DFT results

The (010) surface plane of orthorhombic-I hafnium oxide (t_film = 15.0 Å) was studied in WC, where its conduction band minimum below the vacuum level equals 3.19 eV. When HfO2 (phase not stated) is measured, the electron affinity is 2.7 eV. The (010) surface plane of Mn2HfWO8 (Cmmm, #65) (t_film = 3.5 Å) was studied in HSEsol (remark: not the ground state), where its conduction band minimum below the vacuum level equals 5.49 eV.